[r²SCAN + one-dimensional multiphonon theory with HSE06 coupling] wurtzite aluminum nitride (P63mc), substitutional Hf on the Al site, net spin 0 μB at charge +1 and 1 μB at charge 0 (remark: such values missed their lab check badly, and real capture can be far faster): direct multiphonon-emission cross section for conduction-band electron capture at 300 K, q = +1 = 3.9e-14 cm²
[DD-r²SCAN + one-dimensional multiphonon theory with HSE06 coupling] monoclinic HfO2 (P21/c), N on O's site next to N on O's site, on the O site with 4 Hf neighbours at a mean 2.20 Å and the O site with 4 Hf neighbours at a mean 2.20 Å, net spin 0 μB at charge 0 and 1 μB at charge -1, in a metastable form at charge 0 (remark: one charge is never the lowest (negative U); a lower electronic state was found; the carrier changes its orbital on the way; the host also self-traps holes; other routes probably dominate; such values missed their lab check badly, and real capture can be far faster): hole capture cross-section σ_p at 300 K via direct multiphonon emission, defect charge q = -1 before capture = 2.4e-20 cm²
[DD-r²SCAN + one-dimensional multiphonon theory with HSE06 coupling] wurtzite gallium nitride, substitutional Li on the Ga site next to substitutional Al on the Ga site, net spin 2 μB at charge 0 and 1 μB at charge -1 (remark: from an extrapolated curve; near or past the s-wave limit, so it only shows fast capture; such values missed their lab check badly, and real capture can be far faster): hole capture cross-section σ_p at 300 K via direct multiphonon emission, defect charge q = -1 before capture = 2.3e-13 cm²
[HISS + one-dimensional multiphonon theory with HSE06 coupling] c-silicon, Cl interstitial next to substitutional Bi, net spin 0 μB at charge +2 and 1 μB at charge +1 (remark: one charge is never the lowest (negative U); the pair isn't bound at some charges; from an extrapolated curve; such values missed their lab check badly, and real capture can be far faster): hole capture cross-section σ_p at 300 K via direct multiphonon emission, defect charge q = +1 before capture = 1.4e-19 cm²